How well do first-principles methods describe Dion–Jacobson CsLa2Ti2NbO10?

Band gap. Measurements give 3.85 eV (optical gap, Dion-Jacobson layered perovskite, powder, direct-gap Tauc plot, slightly oxygen-deficient, UV-vis reflectance Tauc plot). Calculations give 1.69 eV with GGA-PBE.